C16H14Cl2N4OZn (P-1); r2SCAN+rVV10; hole effective mass along [100]: 8.5 m_e
LaRh6Ge4 (P-6m2, #187); r²SCAN; worst-axis ρ_0λ: 25.5 ×10⁻¹⁶ Ω m²
Ca2YCu4Ge4 (Immm); r²SCAN; electronic DOS at the Fermi energy: 0.40 per eV per atom
Ba2GaSn6 (Fm-3m, #225); r²SCAN; reflectance at 450 nm: 64 %; reflectance at 550 nm: 63 %; reflectance at 633 nm: 60 %; reflectance at 650 nm: 60 %